{"compound": "intermetallic ScCuAg2", "space_group": "I-4m2", "method": "r2SCAN", "Sc-3d N(EF) per eV per Sc atom": 0.79, "Cu-3d N(EF) per eV per Cu atom": 0.071, "Ag-4d N(EF) per eV per Ag atom": 0.046}
{"compound": "Dy2Ni12As7 (dysprosium nickel arsenide)", "space_group": "P-6", "method": "r2SCAN", "Dy-5d N(EF) per eV per Dy atom": 0.47, "Ni-3d N(EF) per eV per Ni atom": 0.60, "As-4s N(EF) per eV per As atom": 0.023, "As-4p N(EF) per eV per As atom": 0.29}
{"compound": "YSbS", "space_group": "I4/mmm", "method": "r2SCAN", "Y-4d N(EF) per eV per Y atom": 0.086, "Sb-5s N(EF) per eV per Sb atom": 0.030, "Sb-5p N(EF) per eV per Sb atom": 0.12, "S-3p N(EF) per eV per S atom": 0.006}
{"compound": "intermetallic AgZn5Al6", "space_group": "Cmmm", "method": "r2SCAN", "Ag-4d N(EF) per eV per Ag atom": 0.066, "Zn-3d N(EF) per eV per Zn atom": 0.013, "Al-3p N(EF) per eV per Al atom": 0.28}
{"compound": "Ta2V4Ga3C3", "space_group": "C2/c", "method": "r2SCAN", "Ta-5d N(EF) per eV per Ta atom": 0.55, "V-3d N(EF) per eV per V atom": 1.17, "Ga-4s N(EF) per eV per Ga atom": 0.008, "Ga-4p N(EF) per eV per Ga atom": 0.14, "C-2p N(EF) per eV per C atom": 0.054}
{"compound": "VS2 (vanadium disulfide)", "space_group": "R-3m", "method": "r2SCAN+rVV10", "V-3d N(EF) per eV per V atom": 0.40, "S-3p N(EF) per eV per S atom": 0.048}
{"compound": "Sr5Sb3", "space_group": "P63/mcm", "method": "r2SCAN+rVV10", "Sr-4d N(EF) per eV per Sr atom": 0.048, "Sb-5s N(EF) per eV per Sb atom": 0.001, "Sb-5p N(EF) per eV per Sb atom": 0.009}
{"compound": "intermetallic BaAu2ZnAl", "space_group": "I-4m2", "method": "r2SCAN", "Ba-5d N(EF) per eV per Ba atom": 0.56, "Au-5d N(EF) per eV per Au atom": 0.083, "Zn-3d N(EF) per eV per Zn atom": 0.006, "Al-3p N(EF) per eV per Al atom": 0.87}
{"compound": "intermetallic PtZnSn", "space_group": "Pnma", "method": "r2SCAN", "Pt-5d N(EF) per eV per Pt atom": 0.22, "Zn-3d N(EF) per eV per Zn atom": 0.009, "Sn-5s N(EF) per eV per Sn atom": 0.075, "Sn-5p N(EF) per eV per Sn atom": 0.46}
{"compound": "Mo2Rh5Ir", "space_group": "Amm2", "method": "r2SCAN", "Mo-4d N(EF) per eV per Mo atom": 0.68, "Rh-4d N(EF) per eV per Rh atom": 0.78, "Ir-5d N(EF) per eV per Ir atom": 0.64}
{"compound": "LiMnIn4Se8 (lithium manganese indium selenide)", "space_group": "R3m", "method": "r2SCAN+rVV10", "Mn-3d N(EF) per eV per Mn atom": 0.65, "In-5s N(EF) per eV per In atom": 0.005, "In-5p N(EF) per eV per In atom": 0.013, "Se-4p N(EF) per eV per Se atom": 0.27}
{"compound": "intermetallic Mg2Pd3", "space_group": "C2/m", "method": "r2SCAN", "Pd-4d N(EF) per eV per Pd atom": 0.16}
{"compound": "Rh3Bi2As2 (rhodium bismuth arsenide)", "space_group": "P2_1/c", "method": "r2SCAN", "Rh-4d N(EF) per eV per Rh atom": 0.69, "Bi-6s N(EF) per eV per Bi atom": 0.077, "Bi-6p N(EF) per eV per Bi atom": 0.45, "As-4s N(EF) per eV per As atom": 0.060, "As-4p N(EF) per eV per As atom": 0.44}
{"compound": "Mn2Pd3Ge", "space_group": "C2/m", "method": "r2SCAN", "Mn-3d N(EF) per eV per Mn atom": 0.24, "Pd-4d N(EF) per eV per Pd atom": 0.32, "Ge-4s N(EF) per eV per Ge atom": 0.081, "Ge-4p N(EF) per eV per Ge atom": 0.67}
{"compound": "FrHgAs (francium mercury arsenide)", "space_group": "P6_3/mmc", "method": "r2SCAN+rVV10", "Hg-5d N(EF) per eV per Hg atom": 0.009, "As-4s N(EF) per eV per As atom": 0.00, "As-4p N(EF) per eV per As atom": 0.085}
{"compound": "OsYGeSi", "space_group": "P2_1/m", "method": "r2SCAN", "Y-4d N(EF) per eV per Y atom": 0.43, "Os-5d N(EF) per eV per Os atom": 0.35, "Ge-4s N(EF) per eV per Ge atom": 0.027, "Ge-4p N(EF) per eV per Ge atom": 0.18, "Si-3p N(EF) per eV per Si atom": 0.12}
{"compound": "AgAu4Ga", "space_group": "Imma", "method": "r2SCAN", "Ag-4d N(EF) per eV per Ag atom": 0.051, "Au-5d N(EF) per eV per Au atom": 0.090, "Ga-4s N(EF) per eV per Ga atom": 0.16, "Ga-4p N(EF) per eV per Ga atom": 0.35}
{"compound": "La12SnSi6 (lanthanum tin silicide)", "space_group": "Im-3", "method": "r2SCAN", "La-5d N(EF) per eV per La atom": 0.77, "La-4f N(EF) per eV per La atom": 0.064, "Sn-5s N(EF) per eV per Sn atom": 0.011, "Sn-5p N(EF) per eV per Sn atom": 0.028, "Si-3p N(EF) per eV per Si atom": 0.083}
{"compound": "intermetallic ScAu8Ga2", "space_group": "P-1", "method": "r2SCAN", "Sc-3d N(EF) per eV per Sc atom": 0.63, "Au-5d N(EF) per eV per Au atom": 0.075, "Ga-4s N(EF) per eV per Ga atom": 0.12, "Ga-4p N(EF) per eV per Ga atom": 0.28}
{"compound": "CaHf2Pd3", "space_group": "P4/mmm", "method": "r2SCAN", "Ca-3d N(EF) per eV per Ca atom": 0.50, "Hf-5d N(EF) per eV per Hf atom": 0.88, "Pd-4d N(EF) per eV per Pd atom": 0.18}
{"compound": "TbMnGe", "space_group": "Pnma", "method": "r2SCAN", "Tb-5d N(EF) per eV per Tb atom": 0.63, "Mn-3d N(EF) per eV per Mn atom": 0.59, "Ge-4s N(EF) per eV per Ge atom": 0.012, "Ge-4p N(EF) per eV per Ge atom": 0.090}
{"compound": "Y6ON5", "space_group": "C2/m", "method": "r2SCAN", "Y-4d N(EF) per eV per Y atom": 0.22, "O-2p N(EF) per eV per O atom": 0.025, "N-2p N(EF) per eV per N atom": 0.037}
{"compound": "CoCrO4", "space_group": "I41md", "method": "r2SCAN+U", "Co-3d N(EF) per eV per Co atom": 0.26, "Cr-3d N(EF) per eV per Cr atom": 0.24, "O-2p N(EF) per eV per O atom": 0.19}
{"compound": "Ba3Sr2Pd3", "space_group": "Cm", "method": "r2SCAN", "Ba-5d N(EF) per eV per Ba atom": 0.64, "Sr-4d N(EF) per eV per Sr atom": 0.58, "Pd-4d N(EF) per eV per Pd atom": 0.039}
{"compound": "NaAg2ZnF6 (sodium silver zinc fluoride)", "space_group": "P2_1/c", "method": "r2SCAN", "Ag-4d N(EF) per eV per Ag atom": 0.56, "Zn-3d N(EF) per eV per Zn atom": 0.009, "F-2p N(EF) per eV per F atom": 0.085}
{"compound": "ordered SrMg1.5Zn0.5Ge2", "space_group": "P-4m2", "method": "r2SCAN", "Sr-4d N(EF) per eV per Sr atom": 0.11, "Zn-3d N(EF) per eV per Zn atom": 0.010, "Ge-4s N(EF) per eV per Ge atom": 0.028, "Ge-4p N(EF) per eV per Ge atom": 0.37}
{"compound": "HfRuPt2", "space_group": "P4/mmm", "method": "r2SCAN", "Hf-5d N(EF) per eV per Hf atom": 0.19, "Ru-4d N(EF) per eV per Ru atom": 1.06, "Pt-5d N(EF) per eV per Pt atom": 0.42}
{"compound": "Ca2Pd3ZnAs4 (calcium palladium zinc arsenide)", "space_group": "P-4m2", "method": "r2SCAN", "Ca-3d N(EF) per eV per Ca atom": 0.17, "Pd-4d N(EF) per eV per Pd atom": 0.37, "Zn-3d N(EF) per eV per Zn atom": 0.013, "As-4s N(EF) per eV per As atom": 0.049, "As-4p N(EF) per eV per As atom": 0.46}
{"compound": "Ca6PtP2 (calcium platinum phosphide)", "space_group": "P-62m", "method": "r2SCAN+rVV10", "Ca-3d N(EF) per eV per Ca atom": 0.33, "Pt-5d N(EF) per eV per Pt atom": 0.051, "P-3p N(EF) per eV per P atom": 0.13}
{"compound": "intermetallic HfNiPdSn", "space_group": "F-43m", "method": "r2SCAN", "Hf-5d N(EF) per eV per Hf atom": 0.62, "Ni-3d N(EF) per eV per Ni atom": 0.52, "Pd-4d N(EF) per eV per Pd atom": 0.20, "Sn-5s N(EF) per eV per Sn atom": 0.018, "Sn-5p N(EF) per eV per Sn atom": 0.22}
{"compound": "HfV2B4 (hafnium vanadium boride)", "space_group": "Immm", "method": "r2SCAN", "Hf-5d N(EF) per eV per Hf atom": 0.13, "V-3d N(EF) per eV per V atom": 0.49, "B-2p N(EF) per eV per B atom": 0.043}
{"compound": "Nb2Co21B6 (niobium cobalt boride)", "space_group": "Fm-3m", "method": "r2SCAN", "Nb-4d N(EF) per eV per Nb atom": 0.42, "Co-3d N(EF) per eV per Co atom": 0.80, "B-2p N(EF) per eV per B atom": 0.16}